Calculated properties

- low-density amorphous structure of InGaZnO₄ at 4.75 grams per cubic centimetre, O atom (neighbours Zn at 1.82 Å (which has 3 O), In at 2.10 Å (5 O), In at 2.23 Å (5 O); 3.91 Å from the defect) at an O vacancy (charge 0; the missing O was bonded to 3 In and 1 Ga; nearest metals In at 2.0 Å, Ga at 2.0 Å, In at 2.2 Å, In at 2.5 Å and Zn at 3.5 Å): DFT-r2SCAN (remark: not checked against measurements; a learned potential made the glass; with the core hole its sign may differ) initial-state O 1s binding-energy shift (relative to its element's mean in the defect-free film) -0.66 eV, initial-state O 1s binding-energy shift (relative to the same atom without the defect) -0.31 eV